First-principles data

Si diffusion along the Σ11 (113)[1-10] symmetric tilt grain boundary in bcc Mo was studied in PBEsol (remark: the same calculation in r2SCAN missed its lab check), where its ΔE for moving the solute from its most stable bulk Mo site to the segregation site (negative = downhill) equals -1.24 eV.